Calculated properties

Fe5Ni7 (space group C2/m), (100) surface, 10.5 Å film by HSE06 (remark: doubtful: it includes the strain energy of another functional's geometry) → surface formation energy 1.88 J m-2
HfZr4N (space group P-1) by PBEsol (remark: doubtful: it relaxed to a cell whose proportions differ from the given one's by over 8%) → density of states within about 0.4 eV of the Fermi energy 0.854 states/eV per atom, Hill shear modulus 59.43 GPa, E$_{VRH}$ 153.6 GPa, Poisson's ratio ν$_{H}$ in the Hill approximation 0.292, longitudinal sound velocity v$_{l}$ (polycrystalline) 5.027 km s⁻¹, polycrystalline transverse sound velocity 2.722 km s⁻¹
YIn$_{2}$Sc$_{3}$Pd$_{6}$ (space group No. 71) by r2SCAN+D3(BJ)-ATM → volume 18.0 Å3/atom
Mo$_{4}$Co$_{3}$NiGe$_{4}$ (space group No. 6) by r2SCAN → E$_{f}$ -0.10 eV/atom
Ba$_{2}$CaIn$_{2}$Sb$_{4}$ (space group No. 12), neutral Sb monovacancy (VSb) (7-fold site), periodic cell with 36 atoms by HSE06 → density of states within about 0.4 eV of the Fermi energy 0.179 states/eV per atom
BaRhB (space group No. 129), Ag replacing Rh (AgRh), substitution level 1/8 by PBEsol → density of states within about 0.4 eV of the Fermi energy 0.651 states/eV per atom
ScPd$_{7}$Ge$_{2}$(100) slab (space group No. 139), 4.0 Å thick layer by HSE06 (remark: doubtful) → density of states within about 0.2 eV of the Fermi energy 0.324 states/eV per atom
CuBC$_{4}$N$_{4}$ (space group No. 215), Cr replacing Cu (CrCu), substitution level 1/4 by r2SCAN → lattice constant a 5.416 angstrom, avg. dopant–NN distance (4 neighbors) 2.026 angstrom, per-atom volume change ΔV/V$_{0}$ 1.704 %